DFT results

crystal  symmetry  case  method  remark  top zone-centre optical mode [cm⁻¹]
tetragonal AlCu2BS4  No. 82  (001) biaxial strain, ε_∥ = +1.6%, ε_⊥ = 0  PBEsol  without LO-TO splitting  591
rhombohedral GaSeF  No. 160  6 GPa  r2SCAN+D3(BJ)  without LO-TO splitting  636
Sc3GaN4  I4/mmm  at 5 GPa  r²SCAN  without LO-TO splitting  590
Mg2CdZnTe4  P3m1  -  r²SCAN  without LO-TO splitting  280
cubic IrGe2  No. 225  -  PET-OMat-S (machine-learned potential)  without LO-TO splitting  173
tetragonal Zn2Hg2BeSe5  No. 119  -  PBEsol  without LO-TO splitting  469
trigonal RhSrO6I  No. 149  -  PBEsol+U  without LO-TO splitting  656
trigonal Cd2OSe  No. 156  1 GPa  rev-vdW-DF2  without LO-TO splitting  394
trigonal Ga3InP3Sb  No. 156  1 GPa  SOGGA  without LO-TO splitting  372
trigonal Ga2Ir2YMg  No. 164  biaxially strained by +1% in the (0001) plane  HSE06  without LO-TO splitting  301
CsMgN3O6  R3  -  PBEsol  without LO-TO splitting  1392
cubic TlLi3  No. 225  biaxially strained by +0.5% in the (111) plane  HISS  without LO-TO splitting  346
orthorhombic V6B3C  No. 38  in the Mo6B3C lattice  PBEsol  without LO-TO splitting  605
Al4NP3  Amm2  -  GFN1-xTB (tight binding)  without LO-TO splitting  434
orthorhombic GaInB2N4  No. 38  uniaxially strained by +2.4% along [010]  r2SCAN+D3(BJ)-ATM  without LO-TO splitting  938
rhombohedral Mg2HgS2Se  No. 160  -  PBEsol  without LO-TO splitting  333
orthorhombic Ga5AlP4Bi2  No. 25  -  PBEsol  without LO-TO splitting  399
orthorhombic AlYO3  -  uniaxially strained by +1.2% along [100]  r²SCAN  without LO-TO splitting  730
cubic Pt3Nb  No. 221  biaxially strained by +0.5% in the (001) plane  BEEF-vdW  without LO-TO splitting  156
rhombohedral IrTa3Zr2  No. 166  -  MACE-MPA-0 (machine-learned potential)  without LO-TO splitting  116
tetragonal Al5PtRh4  No. 123  -  PBEsol  without LO-TO splitting  400
hexagonal Nb5MoN6  No. 187  -  PBEsol  without LO-TO splitting  662
Ti4WCo3  P4/mmm  -  HSEsol  without LO-TO splitting  336
monoclinic GaInB2N3Sb  No. 8  -  MACE-MPA-0 (machine-learned potential)  without LO-TO splitting  1002